Cl1 H4 Rb5 (space group Immm, orthorhombic) by SevenNet-0 (machine-learned potential) → isotropic shear modulus μ (Hill approximation) 7.35 GPa, VRH Young's modulus 18.64 GPa, Poisson's ratio (Voigt–Reuss–Hill average) 0.268, polycrystalline longitudinal sound velocity 3.042 km s⁻¹, transverse sound velocity v_t of the polycrystalline aggregate 1.712 km s⁻¹, θ_D^el 180.7 K
Ba1 Cd1 Ru2 (space group R3̄m, rhombohedral) by PET-OMat-S (machine-learned potential) → isotropic shear modulus μ (Hill approximation) 14.50 GPa, VRH Young's modulus 40.44 GPa, elastic constant C11 132.6 GPa, elastic constant C12 118.0 GPa, elastic constant C13 9.42 GPa, elastic constant C33 91.52 GPa